With PBEsol on HSE06 geometries, we obtain for a magnesium–vacancy defect pair (Mg_In–Vac_In) in cubic In2O3 (charge 0, spin 1, on the In site with 6 O at a mean 2.18 Å and the In site with 6 O at a mean 2.19 Å, about C1 symmetry, nucleus: In with 5 O at 2.09 to 2.16 Å, 2.97 Å from the atom with the most spin) an e²Qq/h of ¹¹⁵In of 310 MHz and an integrated spin magnetization in the atom's Voronoi volume of 0.003 electrons. With r2SCAN on HSE06 geometries, we obtain for a hafnium–vacancy defect pair (Hf_In–Vac_In) in InGaZnO4 (P2/m) (Ga and Zn ordered in rows, charge -1, spin 1/2, on the In site with 6 O at a mean 2.19 Å and the In site with 6 O at a mean 2.19 Å, about C1 symmetry, nucleus: In with 6 O at 2.10 to 2.26 Å, 2.23 Å from the atom with the most spin) an e²Qq/h of ¹¹⁵In of 147 MHz and an integrated spin magnetization in the atom's Voronoi volume of -0.006 electrons.